First-principles data

Au1 Ga1 Hg1 Y1 (F-43m), fixed MgYAuGa cell; rSCAN (remark: doubtful); average v_F 9.271 10⁵ m/s
Cd1 Pd1 (Pm-3m); DFT (r2SCAN) (remark: doubtful); average v_F 8.364 10⁵ m/s
Ba1 Cu1 Si2 (R-3m); DFT-PBEsol (remark: doubtful); average v_F 6.024 10⁵ m/s
Zr3Te (Pm-3m), on the lattice of Ti3Te; DFT (LDA) (remark: doubtful); average v_F 4.314 10⁵ m/s